Simulation summary

PBE predicts that the V_{Cl}^{0} defect in rock salt sodium chloride (space group No. 225) (32-site supercell) has a net spin moment of the cell of 1 μB and a largest spin moment on one atom of 0.131 μB.